compound  theory  remark  result
MgO(001) (rock salt structure)/Al₃Sc(111) interface  r²SCAN+rVV10  -  film–substrate separation 2.50 Å
In₀.₅₆₂₅Al₀.₄₃₇₅As₀.₉₃₇₅Sb₀.₀₆₂₅/AlSb₀.₅₆₂₅As₀.₄₃₇₅ heterojunction, coherently strained to (001)-oriented InP  HSE06 + spin-orbit coupling  -  conduction band step from the first layer to the second layer 0.512 eV; valence band step from the second layer to the first layer -0.204 eV; calculated energy gap of the first layer 1.171 eV; calculated energy gap of the second layer 1.480 eV
cubic CdTe(111)B/high-temperature BaSiO₃(001) heterostructure  r²SCAN+rVV10 with HSE06 band edges  -  valence band step from the substrate to the film 2.26 eV; conduction band step from the substrate to the film -2.91 eV
ZrOs₂ in contact with Si(111)  r2SCAN  -  specific interface energy γi 0.06 J/m2
R-3m Sb(0001) on R-3m NaScO2(10-14)  r²SCAN+rVV10  -  closest atomic contact across the interface 3.30 Å; interfacial dipole 0.44 eV
orthorhombic Te₂SO₇(110) contacted by cubic LaPt₂(111)  r²SCAN+rVV10 with HSE06 band edges  this method failed a lab check: a barrier's change between two metals on one substrate  n-type Schottky barrier height 0.78 eV; p-type Schottky barrier height 4.04 eV
Pna21 CdP2(010) on P43212 ZnP2(001)  r²SCAN+rVV10 with HSE06 band edges  -  valence band step from the substrate to the film 0.86 eV; conduction band step from the substrate to the film 0.85 eV
P₀.₆Ti₀.₄O₂.₃ in contact with 4H-SiC  r²SCAN with hybrid band edges  a learned potential made the glass  valence band offset (barrier for holes) 2.124 eV
tetragonal Ga₂AsP(112) [zincblende (110)]/tetragonal Si₃Ge(112) [diamond structure (110)] heterostructure  r²SCAN+rVV10  not checked against measurements  valence band step from the substrate to the film -0.31 eV; conduction band step from the substrate to the film 0.63 eV
V₃Sn in contact with AlN(10-10)  r2SCAN  -  specific interface energy γi 2.13 J/m2
largely disordered NiPb on amorphous Al2O3 with 7 O/nm² between them  r²SCAN with HSE06 band edges  a learned potential made the glass; doubtful  p-type Schottky barrier height 3.21 eV
hexagonal AlB₂(10-11)/orthorhombic perovskite BaPbO₃(001) junction  r²SCAN+rVV10  this method failed a lab check: work of separation  interface separation energy 4.72 J/m2
bilayer with In2Se3-oct on top of TiNBr  HSE06 with r²SCAN's spin-orbit shift  -  calculated energy gap of the bottom layer 1.597 eV; calculated energy gap of the top layer 1.504 eV
rhombohedral KNdS₂(10-14)/monoclinic As₂Se₃(010) junction  r²SCAN+rVV10  -  interface separation energy 0.40 J/m2; closest atomic contact across the interface 3.11 Å; interfacial dipole -0.55 eV
P-4m2 CdZnTe2(100) [zincblende (110)] on P21/c TaON(11-1)  r²SCAN+rVV10  -  interface separation energy 0.43 J/m2; closest atomic contact across the interface 2.38 Å; interfacial dipole -0.01 eV
TiCu in contact with N-terminated diamond(001)  r2SCAN  -  specific interface energy γi 1.64 J/m2